First-principles data

1. ZrPtS2Te2, sheet: PBEsol (remark: doubtful) work function 4.51 eV
2. CuCo₂BiO₄ (C2/m): PBEsol energy of formation -0.89 eV/atom
3. Ba₂YTaF₁₂ (C222), under uniaxial strain of +2% in the [010] direction: HSE06@PBE computed band gap 7.32 eV
4. ordered Sn₀.₂₅Ge₀.₇₅Se, two-dimensional (2D) nanosheet, under an in-plane biaxial strain of +0.8%: PBE+SOC hole mass (harmonic mean over directions) 0.249 m_e
5. SnSi₅ (P3m1): r2SCAN (remark: without LO-TO splitting) top optical phonon 493 cm-1
6. tetragonal KNbO₃, +2.25% biaxial strain parallel to (001): GW (G0W0@PBE) computed band gap 2.45 eV
7. GaIn₂P₃ (Cmcm): vdW-DF-C09 (remark: doubtful: it includes the strain energy of another functional's geometry) energy of formation 0.06 eV/atom
8. SrAl₂Se₄ (Cccm): rSCAN (remark: doubtful) mean electron mass 0.55 m_e
9. Ge₂Ga₂Te₅ (R3m): rev-vdW-DF2 lattice constant a 4.095 Å, lattice constant c 50.80 Å, density 6.230 g/cm³, mean distance to the nearest neighbour 2.810 Å, shortest distance from Ge to its first shell of neighbours 2.794 Å
10. ordered Ge₂.₅Si₀.₅N₄ (Pm), at 10 GPa: PBE volume 11.9 Å³/atom
11. La₂FeAlO₆ (R3̄), +1% biaxial strain parallel to (0001), zero out-of-plane strain: MACE-MPA-0 (machine-learned potential) energy relative to the unstrained cell 2.994 meV/atom, mean in-plane stress, positive in tension 3.985 GPa
12. Hf₃Si₃N₈ (P6̄): PET-OMat-S (machine-learned potential) bulk modulus 154 GPa
13. Mn₄Bi₃As (P6̄m2): MACE-MPA-0 (machine-learned potential) shear modulus (Hill average) 26.84 GPa, Young's modulus (Hill average) 70.05 GPa, elastic constant C11 89.75 GPa, elastic constant C12 44.36 GPa, elastic constant C13 48.91 GPa, elastic constant C33 75.84 GPa
14. CoZnO₃ (R3̄), under uniaxial strain of +0.5% in the [0001] direction: PBEsol net moment 0.20 μB/atom
15. ZrNb₃O₈ (Cmmm): revPBE density of states within about 0.4 eV of the Fermi level 0.524 states/eV per atom
16. CoSbO₄ (I4̄m2), +1.6% biaxial strain parallel to (100), zero out-of-plane strain: PBEsol (remark: doubtful) largest spin moment on one atom 0.929 μB